DFT results

| formula | system | method | remark | post-relaxation distance from the vacant lattice site to the closest Sc [Å] | post-relaxation distance from the vacant lattice site to the closest Al [Å] |
|---|---|---|---|---|---|
| short-circuited Ir(111)/wurtzite Al₀.₆₇Sc₀.₃₃N(0001)/Ir(111) capacitor | 8 cation planes thick, ordered alloy with zigzag chains of the rarer cation, fcc Ir strained to fit the film, abrupt single-domain model, polarized from bottom to top, with one N vacancy in the outermost layer at the top interface, one per 55 Å², neutral cell | r2SCAN+rVV10 | not checked against measurements | 2.29 | 2.59 |